Q: What does DFT-r2SCAN give for amorphous Hf34Al33Zr33 oxide (remark: a learned potential made the glass)?
A: The zero-frequency dielectric constant is 16.578.

Task: estimate the DFT-r2SCAN result for non-crystalline silicon lanthanum aluminum oxynitride (Si₀.₆₇La₀.₂₃Al₀.₁O₁.₁₃₈N₀.₄₆₅) (remark: a learned potential made the glass).
Answer: zero-frequency dielectric constant 10.620

Q: What does DFT-r2SCAN give for amorphous As39Ge27Se34 (remark: a learned potential made the glass)?
A: The zero-frequency dielectric constant is 15.748.

Q: What does DFT-r2SCAN give for amorphous Si47Te53 (remark: a learned potential made the glass)?
A: The zero-frequency dielectric constant is 11.216.

Task: estimate the DFT-r2SCAN result for amorphous Si89Sr11 oxynitride with 63% N (remark: a learned potential made the glass).
Answer: zero-frequency dielectric constant 8.461

Q: What does DFT-r2SCAN give for non-crystalline aluminum silicon boron oxynitride (Al₀.₇₄Si₀.₁₉B₀.₀₇O₀.₇₃₂N₀.₅₇₅) (remark: a learned potential made the glass)?
A: The zero-frequency dielectric constant is 9.324.

Q: What does DFT-r2SCAN give for amorphous Si54N36H10 at 2.268 g/cm³ (remark: a learned potential made the glass)?
A: The zero-frequency dielectric constant is 10.107.

Q: What does DFT-r2SCAN give for amorphous Ge29Si21Te27Se23 (remark: a learned potential made the glass)?
A: The zero-frequency dielectric constant is 15.387.